Calculated properties

crystal; symmetry; case; theory; result; measured
Ti3Zr2Si4; P2_1/c; -; r2SCAN; "density ρ 4.99 g/cm^3; ΔE vs. competing phases -76 meV per atom; crystal binding energy relative to isolated atoms 5.86 eV/atom; DOS(EF) 0.56 per eV per atom"; -
(001)-oriented AgCsTe2 surface; C2/m; -; r2SCAN+rVV10; surface energy 0.18 J m⁻²; -
Cu3IrLa2; R-3m; spin-orbit: if heavy; the Boltzmann equation for a metal (on r2SCAN's electron-phonon coupling, with PBEsol's spin-orbit correction); "phonon contribution to the electrical resistivity at 300 K at the r2SCAN level, with any spin-orbit coupling (SOC) correction included 114.00 micro-ohm cm; r2SCAN electron-phonon resistivity at 300 K in the lowest-resistivity direction, including any SOC correction 99.30 micro-ohm cm; resistivity anisotropy ρ_max/ρ_min (r2SCAN, with any spin-orbit correction) 1.63; conduction-electron mean free path at 300 K calculated with r2SCAN plus any correction for spin-orbit interaction 1.4 nm; Drude scattering time τ at 300 K 2.89 fs; ρ(300 K) for 8 nm × 8 nm wire (r2SCAN, SOC-corrected where applicable) 111.6 micro-ohm cm"; -
AlGaZnS4; I-4; -; HSE06; calculated band-gap energy 4.08 eV; -
X2-Sc2SiO5; C2/c; temperature: 300; HSE06; "lattice thermal conductivity (LTC) along the highest-LTC direction, HSE06-BTE, 300 K 3.49 W m-1 K-1; orientation-averaged phonon thermal conductivity at 300 K excluding phonon-isotope scattering (BTE with the HSE06 hybrid functional) 3.09 W m-1 K-1; Γ_4ph/Γ_total of heat-carrying modes (300 K, BTE, HSE06) 12.8 %; phonon MFP at 50% of cumulative κL at 300 K from the HSE06 Boltzmann transport equation 17.0 nm; HSE06 lattice thermal conductivity in the a direction at 300 K from the phonon BTE 3.49 W m-1 K-1; lattice thermal conductivity κb at 300 K from HSE06 BTE calculations 2.85 W m-1 K-1"; thermal conductivity = 7.5 W/(m K) (monoclinic C2/c, single crystal, 303 K, undoped)
NbZr3O; P4/mbm; -; r2SCAN; atomic volume 17.9 Å³/atom; -
AlSiAs; R3m; -; r2SCAN; bulk modulus B 80 GPa; -
Be3ZnSe4; I-42m; -; r2SCAN; net magnetization 0.00 μB per atom; -
antiperovskite InEr3N; -; -; r2SCAN; electron-phonon resistivity at 300 K 23.7 micro-ohm cm; -
(112)-oriented Cu4CaP3 surface; P4/mmm; -; r2SCAN; surface energy 0.90 J m⁻²; -
SnCdLi2; Fm-3m; -; r2SCAN; atomic volume 18.6 Å³/atom; -
BaSrCeZrO6; P21; -; r2SCAN; "modulus of rigidity 63 GPa; modulus of elasticity in tension 165 GPa"; -
Rh6Ti2H; Fm-3m; -; r2SCAN; net magnetization 0.00 μB per atom; -
BiSr2KO5; Immm; -; r2SCAN; E_f -2.11 eV/atom; -
Pd8DyP2; C2/m; -; r2SCAN; "intraband plasma energy at the r2SCAN level 3.52 eV; electrical resistivity of a square nanowire 8 nm wide at 300 K (r2SCAN) 48.1 micro-ohm cm; r2SCAN electron-phonon resistivity at 77 K in the Ziman approximation 5.21 micro-ohm cm; Drude momentum relaxation time at T = 300 K calculated with r²SCAN 14.1 fs; phonon-limited (1/ρ)(dρ/dT) at T = 300 K 0.356 % per K; maximum-to-minimum directional resistivity ratio from the r²SCAN functional 1.32"; -
Pr2Cd5; Ibam; -; r2SCAN; atomic volume 25.8 Å³/atom; -